Simulation summary

- In₂GeTe (I4̄2d, No. 122): r²SCAN relative energy of the α-NaFeO₂-type phase 166 meV atom⁻¹